DFT results

Calculations on neutral interstitial P (Pᵢ) in AlPS₂Se₂ (P4̄) (24-site supercell, all Δμ = 0 relative to the elemental phases) with SevenNet-l3i5 (machine-learned potential) (remark: doubtful: it includes the strain energy of another functional's geometry) yield a formation energy of 1.02 eV.
Calculations on MnZn (Pm3̄m) with DFT (PBEsol) yield a density of states within about 0.2 eV of the Fermi energy of 0.514 states/eV per atom, a mean carrier speed at the Fermi energy of 2.812 10⁵ m/s, a spin polarization around the Fermi energy of -50.84 % and a largest on-site spin moment of 2.787 μ_B. In the lab, Mn0.50Zn0.50 (alloy, β1, CsCl type, Pm-3m) shows an ordered moment of 3.4 μB (for Mn, canted, total Mn moment, neutron diffraction).
With SevenNet-0 (machine-learned potential), we obtain for a (001)-oriented Ta₄C₅ surface (I4/m) (6.6 Å thick layer) a surface energy per unit area of 1.93 J m-2.
Calculations on a neutral Mg-site vacancy (VMg) (site 2 of 2) in Mg₂CdZnO₄ (P3m1) (32 atoms/cell) with hybrid DFT (HSE06) yield a theoretical width of the largest electronic gap close to EF of 1.365 eV, a theoretical gap between the highest occupied and lowest unoccupied levels of 0.523 eV, a net magnetic moment of the simulation cell (spin only) of 2 μ_B and a largest on-site spin moment of 0.518 μ_B.
With DFT (PBEsol), we obtain for Ga₃Al₅N₈ (P3m1) a unit-cell edge length a of 3.138 Å and a c of 20.26 Å.
Calculations on Te at the Se position (TeSe) in a sheet of NbSSe (site fraction 1/12) with DFT (PBE) (remark: doubtful: the average over energy may be far from the value at the Fermi level itself, and can even change the other way) yield a density of states within about 0.4 eV of the Fermi energy of 0.673 states/eV per atom.
With DFT-LDA, we obtain for Cd4ZnTe5 (Imm2) (remark: doubtful: it includes the strain energy of another functional's geometry) a ΔHf of -0.25 eV atom⁻¹.
With rVV10, we obtain for SnGeSb₄Te₈ (Cm) an average volume per atom of 33.6 Å³ per atom.
With DFT (PBEsol), we obtain for ScGaAl₂O₆ (R3) a calculated density of 4.636 g/cc, an average nearest-neighbour interatomic distance of 1.899 Å, a unit-cell edge length a of 4.979 Å, a c of 13.24 Å, an average distance d_avg from Sc to the 6 nearest atoms of 2.114 Å and an average distance d_avg from Ga to the 6 nearest atoms of 2.013 Å.
With PET-OMAD-S (machine-learned potential), we obtain for the (010) surface of In4AlGaAs6 (Cm) (18.9 Å film) a surface energy per unit area of 0.54 J m-2.
Calculations on the (11-20) surface of alpha-Ti (P63/mmc) (7.3 Å film) with MEAM (force field) yield a surface energy per unit area of 2.55 J m-2. Measurements on Ti (P63/mmc) find a mean surface energy of 1.7 J/m².
Calculations on a (100)-oriented cristobalite-type boron arsenate surface (9.0 Å thick layer) with HSE06@PBE yield a CBM depth below vacuum of 4.80 eV.
With DFT (PBE), we obtain for a (001)-oriented Cu₃Zn₂ surface (Immm) (20.0 Å thick layer) a density of states within about 0.2 eV of the Fermi energy of 0.284 states/eV per atom.
With r²SCAN+D3(BJ)-ATM, we obtain for a neutral P-on-C antisite defect (PC) in Ti₃Mo₃C₂P₄ (P3̄m1) (48-site supercell, all Δμ = 0 relative to the elemental phases) a formation energy of -0.67 eV.
With SevenNet-l3i5 (machine-learned potential), we obtain for WSiC₂ (R3m) a ΔHf of 0.23 eV atom⁻¹.
With MACE-MPA-0 (machine-learned potential), we obtain for ScInN₂ (C2/m) a ΔHf of -0.82 eV atom⁻¹.
With WC, we obtain for Co₂Al₅ (C2/m) a density of states within about 0.2 eV of the Fermi energy of 0.388 states/eV per atom.
With optB88-vdW, we obtain for a neutral W-on-Mo antisite in NbWMo2Se8 (P-6m2) (36-atom cell, from the pure elements) (remark: doubtful: it includes the strain energy of another functional's geometry) a formation energy of 0.34 eV.
With PBE0@PBE, we obtain for a two-dimensional crystal of CdTeMoO₆ (P4̄2₁m) (2-layer slab) a theoretical lowest direct bandgap of 5.361 eV. As measured, bulk CdTeMoO6 (tetragonal, P-421m) has a band gap of 3.59 eV.
Calculations on HfZrGe₂O₈ (Pm) with MACE-MPA-0 (machine-learned potential) yield a Hill shear modulus of 44.25 GPa, a Hill-averaged Young's modulus of 114.4 GPa, a highest Gamma-point phonon wavenumber of the calculated cell of 791.6 cm-1, a Poisson's ratio (Hill) of 0.292, a longitudinal acoustic velocity (polycrystalline average) of 4.839 km/s and a transverse acoustic velocity vT in polycrystalline form of 2.621 km/s.
Calculations on Hf2ZrSe3Te3 (Cm) with PBE+D3(BJ) yield a unit-cell edge length a of 14.46 Å, a unit cell dimension b of 3.765 Å, a c of 9.143 Å, a calculated density of 7.434 g/cc, an average nearest-neighbour interatomic distance of 2.733 Å and a β angle of the conventional unit cell of 106.6 °.
With MS2, we obtain for As at the Si position (AsSi) (next to 4 Si) in GeSi₂ (P3m1) (site fraction 1/16) (remark: doubtful: the moment doesn't fit the electron count, so bands are partly filled on this k-mesh) a net magnetic moment of the simulation cell (spin only) of 0.721 μ_B and a largest on-site spin moment of 0.032 μ_B.
With DFT (PBEsol), we obtain for a (010)-oriented InGaS₃ surface (Cm) (3.8 Å thick layer) (remark: doubtful: it includes the strain energy of another functional's geometry) a surface energy per unit area of 0.32 J m-2.
Calculations on a (001)-oriented B20 nickel monosilicide surface (4.5 Å thick layer) with DFT (PBEsol) yield a WF of 4.82 eV. Experimentally, NiSi (Pnma) has a work function of 4.84 eV (approximate value).